With r²SCAN, we obtain for a (102)-oriented surface of UMoC$_2$ in Pnma (outermost layer U, subsurface C, U and MoC$_2$) an on-site magnetic moment μ of the outermost U atoms of 1.49 μ_B.